First-principles data

When the reaction [C2F3O2]* + Mo(CO)6 → [C2F3O2]Mo(CO)5* + CO at a full inhibitor layer of CF3COOH (bound by CF3COOH + NH2* → C2O2F3* + NH3; 3.4 per nm²) on a-Si3N4 surface bearing 4.3 NH2 groups and 4.3 NH groups per nm² (in-plane cell area 1.16 nm²) is calculated with rev-vdW-DF2//r2SCAN+rVV10 (remark: not checked against measurements; its edge-sharing tetrahedra may be unusually reactive; one patch of a glass that a learned potential made; the slab has a lower form), the transition-state energy (relative to the separated reactants) is 0.98 eV, the activation barrier (from the adsorbed state) is 1.38 eV, the reaction energy (from the separated reactants to the adsorbed products) is 0.76 eV and the reaction energy (from the separated reactants to the separated products) is 0.76 eV.
When Ti(NMe2)4 adsorbed on a free monolayer of h-BN (coverage 0.74 per nm², intact) is calculated with HSE06-D3//r2SCAN+rVV10 (remark: not checked against measurements), the adsorption energy (negative if bound) is -0.68 eV.
We ran PBE0-D3(BJ)//ωB97X-D3(BJ) on gaseous MoO2F⁻ (singlet, anion of: fluorodioxomolybdenum) and found that its electronic energy of the triplet relative to the singlet is 0.06 eV.
When an O atom (bonded to 3 In and 1 Zn at 2.01 to 2.38 Å) in amorphous In-Ga-Zn-O (In:Ga:Zn = 5:1:6) (quenched structure 1, no defects) is calculated with LAK on r2SCAN geometries (remark: such values missed their lab check; a learned potential made the glass), the quadrupole coupling C_Q of ¹⁷O is 3.69 MHz.
When the reaction Mo(NH2)Br2* + H* → Mo(NH2)Br* + HBr* on Mo/N-terminated β-Mo2N(001) is calculated with harmonic transition-state theory on RPBE//rev-vdW-DF2 (remark: the program warned about an electronic state; close to its periodic image, so may depend on the cell's size; no saddle, and the path may rise further), the log10 of the backward rate constant in s⁻¹ (300 °C, per site at unit coverages) is 5.8.
We ran DFT (PBEsol) on a perovskite cell of 8 SrTiO3 units with 4 of its strontium atoms replaced by calcium ((110) thin film with +2% in-plane biaxial strain, single quasirandom configuration, P1 space group) (remark: not checked against measurements; the perovskite cell's tilts and polarity may come from its cation order; for one orientation of the dopants) and found that its strain energy relative to the stress-free cell is 54.6 meV per formula unit.
When an F atom (bonded to 3 Zr of the surface) of reacted F2 (split into 2 × F (on Zr)) on clean m-ZrO2(-111) (θ = 0.75 nm⁻²) is calculated with r2SCAN on r2SCAN+rVV10 geometries (remark: other products may be lower), the Bader charge of F (ground state) is -0.80 e, the Bader charge of F (with the core hole, counting its charge) is -0.04 e and the adsorbate's gain of Bader electrons with the core hole (which overstates the charge transfer) is 0.24.
When an O atom (neighbours Ga at 1.81 Å (which has 4 O), In at 2.04 Å (4 O), Zn at 2.40 Å (5 O); 3.43 Å from the defect) at an O vacancy (charge 0; the missing O was bonded to 1 In and 2 Zn; nearest metals In at 2.0 Å, Zn at 2.2 Å, Zn at 2.6 Å, Ga at 3.1 Å and Ga at 3.3 Å) in low-density amorphous structure of InGaZnO4 at 4.75 grams per cubic centimetre (broadening width 1 eV, energies corrected to reproduce the experimental peak in ZnO) is calculated with r2SCAN with a full core hole (remark: such values missed their lab check; a learned potential made the glass; includes a lasting rearrangement of the glass), the onset of the O K-edge absorption (where the cross-section reaches 0.25 Mb) is 530.73 eV, the centroid of the O K-edge absorption (over 528 to 548 eV) is 538.08 eV, the peak energy of the O K-edge absorption (1st of 2 peaks) is 532.7 eV and the peak energy of the O K-edge absorption (2nd of 2 peaks) is 535.0 eV.
We ran optB88-vdW//rev-vdW-DF2 on CHOH adsorbed on Cu(111) (remark: the same calculation in rev-vdW-DF2 missed its lab check) and found that its formation energy (against CH4(g), H2O(g) and H2(g)) is 2.46 eV.
When the aqueous conversion of [Mg(SO4)(H2O)5] (octahedral, singlet, ligand bound by 1 sulfuryl O) to [Mg(SO4)(H2O)4] (trigonal bipyramidal, singlet, ligand bound by 1 sulfuryl O) (balanced by liquid water; ligand, in any protonation state: sulfate) is calculated with LC-ωPBE-D3(BJ)/SMD//B3LYP-D4 with no outer waters (remark: not checked against measurements), the standard Gibbs energy change at 25 °C is 14.2 kJ/mol.
When gaseous (CH2SiH2)2 (name: 1,3-disilacyclobutane) is calculated with ωB97M-V//ωB97X-D3(BJ), the vertical ionization energy is 9.81 eV and the adiabatic ionization energy is 9.14 eV.
We ran ωB97M-V/SMD//B3LYP-D4 on the aqueous cleavage of the Si-O bond of SiF3-OH by acid hydrolysis with H3O⁺ (3 further explicit waters, etchant at 1 mol/L, associative path) (remark: this method missed its lab check; probably too high, as the hydronium must stay beside the bond) and found that its electronic energy of the reactant complex relative to the separated reactants is -28.4 kJ/mol, its electronic energy of the first transition state relative to the separated reactants (Si-O forms) is -18.4 kJ/mol, its electronic energy of the first intermediate relative to the separated reactants (adduct) is -36.5 kJ/mol, its electronic energy of the second transition state relative to the separated reactants (2 H transfers) is -4.3 kJ/mol, its electronic energy of the second intermediate relative to the separated reactants (adduct) is -36.5 kJ/mol and its electronic energy of the third transition state relative to the separated reactants (Si-O breaks) is -17.1 kJ/mol.
We ran ωB97M-V/SMD//B3LYP-D4 with no outer waters on aqueous [MoF5(OH)]²⁻ (octahedral, triplet) and found that its intrinsic atomic orbital charge on Mo is 1.86 e, its mean intrinsic atomic orbital charge per F ligand is -0.67 e, its intrinsic atomic orbital charge on the hydroxide ligand is -0.48 e, its intrinsic atomic orbital charge on the most positive H is 0.387 e and its spin population on Mo is 1.80.
We ran optB88-vdW//r2SCAN+rVV10 on the reaction OctPO3H2 → C8H18O3P* + H* (by O-H scission, opening one of the surface's Si-O bonds; OctPO3H2 = octylphosphonic acid) on methylated a-SiO2 representing SiOCH, with surface densities of 2.8 nm⁻² for Si-CH3 and 1.4 nm⁻² for OH (in-plane cell area 2.90 nm²) (remark: not checked against measurements; one patch of a glass that a learned potential made; the slab may have a lower form) and found that its reaction energy (from the separated reactants to the adsorbed products, with the surface annealed) is -0.56 eV.
We ran r2SCAN with half a core hole on an O atom (of a hydroxyl; neighbours Zn at 1.98 Å (which has 4 O), Zn at 2.05 Å (4 O), Zn at 2.21 Å (4 O); H at 0.969 Å; 0.97 Å from the defect) at interstitial H (charge +1; as a hydroxyl; nearest metals Zn at 2.4 Å, Zn at 2.4 Å, Zn at 2.5 Å, Zn at 2.9 Å and Zn at 2.9 Å) in non-crystalline In-Zn oxide of metal composition In:Zn = 1:3 (broadening width 1 eV, energies corrected to reproduce the experimental peak in ZnO) (remark: not checked against measurements; a learned potential made the glass) and found that its peak cross-section of the O K-edge absorption (1st of 2 peaks) is 1.23 Mb and its peak cross-section of the O K-edge absorption (2nd of 2 peaks) is 1.13 Mb.
When a Zn atom (bonded to 4 O; 3.59 Å from the defect) at an O vacancy (charge 0; the missing O was bonded to 3 Ga; nearest metals Ga at 1.6 Å, Ga at 1.6 Å, Ga at 2.4 Å, Ga at 3.2 Å and Zn at 3.4 Å) in amorphous In-Ga-Zn oxide (In:Ga:Zn = 1:2:1) is calculated with HSE06 on r2SCAN geometries (remark: such values missed their lab check; a learned potential made the glass), the quadrupole coupling C_Q of ⁶⁷Zn is 12.2 MHz.
We ran hybrid DFT (HSE06) on Ni on Si's site in diamond cubic Si (Fd-3m) (charge +1, spin 1/2, about C3v symmetry, nucleus: Si with 4 Si at 2.35 to 2.37 Å, 3.92 Å from the atom with the most spin, mean of 3 alike) (remark: sensitive to the k-mesh; the isotropic part lacks core polarization) and found that its principal ²⁹Si hyperfine value (smallest in size) is -11.4 MHz, its principal ²⁹Si hyperfine value (middle in size) is -12.0 MHz and its principal ²⁹Si hyperfine value (largest in size) is -26.5 MHz.
When H substituting for O (H(O)) in tetragonal perovskite TiBaO3 (1b site, CN = 2 (Ti), d_avg = 2.05 Å) is calculated with hybrid DFT (HSE06) (remark: the perfect host is probably unstable at 0 K; this method missed its lab check on levels), the zero phonon line (hole capture at charge 0) is 3.10 eV, the relaxation energy (hole capture at charge 0) is 1.05 eV, the mean phonon energy (hole capture at charge 0) is 80 meV, the lower bound on the Huang Rhys factor (hole capture at charge 0) is 13.1, the classical barrier to nonradiative capture (hole capture at charge 0) is 1.01 eV and the emission peak if radiative (hole capture at charge 0) is 2.05 eV.
When the gas-phase dissociative electron attachment e⁻ + SiH(NEt2)2 → Si(NEt2)2 + H⁻ is calculated with r2SCAN-D4//ωB97X-D3(BJ) (remark: not checked against measurements), the thermochemical threshold energy at 0 K is 1.41 eV.
When interstitially incorporated Bi in amorphous Al2O3 (charge q = +1, E_F − E_VBM = E_g/2, mean of the per-cell minimum-energy sites) is calculated with DFT (r2SCAN) (remark: not checked against measurements; a learned potential made the glass), the solution energy (against bulk Bi) is 2.91 eV and the solution energy (against a free Bi atom) is 0.63 eV.
When interstitial P in β-Ga2O3 (C2/m) (in the lowest form on its migration path) is calculated with DFT (PBEsol) (remark: not checked against measurements), the lowest principal value of the elastic dipole (positive if it expands the crystal) (charge +3, Fermi level at the valence band top) is 17.4 eV, the middle principal value of the elastic dipole (positive if it expands the crystal) (charge +3, Fermi level at the valence band top) is 20.0 eV and the highest principal value of the elastic dipole (positive if it expands the crystal) (charge +3, Fermi level at the valence band top) is 34.5 eV.
When Co(NO) adsorbed on the (111) facet of CoSi2 with Si as the terminating layer is calculated with rev-vdW-DF2, the net Bader charge on the adsorbate is -0.14 e, the work function change on adsorption (one adsorbate per 1.12 nm²) is -0.07 eV and the highest harmonic wavenumber of the adsorbate is 1828 cm-1.
When the splitting of a free WSF2 molecule into neutral WSF and F fragments is calculated with CCSD(T)//ωB97X-D3(BJ) (remark: not checked against measurements), the bond dissociation energy at 0 K is 6.06 eV.
We ran RPBE ΔSCF on r2SCAN+rVV10 geometries on a surface W atom (bonded to 10 W, and to Si of the adsorbate; level with the adsorbate-free surface's top heavy atom) beside intact adsorbed SiF4 on pristine W(110) (θ = 0.88 nm⁻²) (remark: its lab check passed, but had no case like this; partly dissociated, with a bond stretched by over 18%; at best metastable, as a reacted form is lower) and found that its core-level W 4f7/2 binding energy (from the Fermi level, calibrated to one measured line) is 30.92 eV and its core-level W 4f7/2 binding-energy shift (relative to the substrate's own line) is -0.48 eV.